compound & case & theory & d$_{avg}$ of the bonds involved in the stretching mode [Å] \\
\hline
OH-terminated α-cristobalite SiO$_2$(101) with 4.9 single Si-OH groups per nm² & band of the Si-O stretch of O bonded to Hf and Si (mixed with the Hf-O stretch of O bonded to Hf and Si; one mode per cell) at the reacting site before the step O-HfI3* + H2S → O-HfI2(SH)* + HI (earlier: HfI4 binds at O-H and loses I as HI), 1.6 nm² surface cell & PBEsol & 1.632 \\